Computed values

formula & space group & method & remark & E$_{f}$ [eV atom⁻¹] & experimental value \\
\hline
ordered Cd$_{0.2}$Zn$_{0.8}$S & R3m, rhombohedral & RPBE & doubtful: it includes the strain energy of another functional's geometry & -0.7 & - \\
Na4MgTe2Br2 & I4/mmm & PET-MAD-S 1.6 (machine-learned potential) & - & -1.3 & - \\
BaSrTi2O6 & P4/mmm & LAK & doubtful: it includes the strain energy of another functional's geometry & -3.5 & - \\
Mg5Au & R32 & PBE & - & -0.2 & - \\
NbW$_{3}$Se$_{8}$ & Pm, monoclinic & r2SCAN & doubtful: it includes the strain energy of another functional's geometry & -0.6 & - \\
Pb$_{4}$SnTe$_{5}$ & C2/m, monoclinic & PBEsol & - & -0.4 & - \\
Ta$_{4}$InTe$_{4}$Se$_{4}$ & F-43m, cubic & PET-OMat-S (machine-learned potential) & - & -0.6 & - \\
ordered Hf$_{0.5}$Ti$_{0.5}$TaO$_{4}$ & I4/mmm, tetragonal & PBE & doubtful: it includes the strain energy of another functional's geometry & -2.7 & - \\
β-TeO$_{2}$ & - & SevenNet-0+D3(BJ) (machine-learned potential) & - & -1.1 & formation enthalpy -323 kJ/mol (orthorhombic) \\
LuZrAu$_{4}$ & C2/m, monoclinic & SevenNet-l3i5 (machine-learned potential) & - & -0.7 & - \\
ScCu2InO4 & P-3m1 & MACE-MPA-0 (machine-learned potential) & - & -1.9 & - \\
Sn$_{3}$Hf$_{3}$S$_{6}$Te$_{4}$Se$_{2}$ & P3, trigonal & PBE+D3(BJ) & - & -0.8 & - \\
Co$_{3}$PdAg$_{5}$Sn$_{3}$ & P3m1, trigonal & PBEsol & - & 0.1 & - \\
RuNiGe2 & P21 & r2SCAN & - & -0.2 & - \\
ordered PtS$_{0.25}$SeTe$_{0.75}$ & Pm, monoclinic & r2SCAN & doubtful: it includes the strain energy of another functional's geometry & -0.1 & - \\
AsTaO$_{4}$ & Pnna, orthorhombic & LDA & doubtful: it includes the strain energy of another functional's geometry & -2.4 & - \\